## Pd6Sb2Si in P-62m, (10-10) surface, 6.0-Å-thick slab
r²SCAN results
surface energy: 0.92 J/m²

## KCNSe in Pbcm, (010) surface, 16.7 Å film
r²SCAN results
surface energy: 0.20 J/m²

## MgTiAu4 in Cmmm, (010) surface, 12.9 Å film
GGA-PBEsol results
surface energy: 1.76 J/m²

## SrNiO3 (strontium nickelate) in Pnma, (001) surface, 5.3-Å-thick slab
HSE results
remark: doubtful: it includes the strain energy of another functional's geometry
surface energy: 0.74 J/m²